When the reaction As-As + HCl → As-Cl + H-As of one molecule with one As-As bond in glassy As2Se3 (at one 2.53 Å bond picked for a low product, with the attacked As bonded to 2 Se and 1 As, and the leaving As to 1 Se and 2 As at angles of 85° and 95° to the bond, with the molecule beside it, before it reacts) is calculated with r2SCAN+rVV10 (remark: a learned potential made the glass), the distance of the leaving As from the As under attack is 2.52 Å, the distance between the attacked As and the Cl of the molecule is 3.33 Å, the separation between the incoming molecule's Cl and the transferred H is 1.34 Å and the distance between the leaving As and the transferred H is 4.89 Å.